Calculated properties

[rev-vdW-DF2] PbGeO2 [No. 36]: calculated VBM–CBM gap = 1.58 eV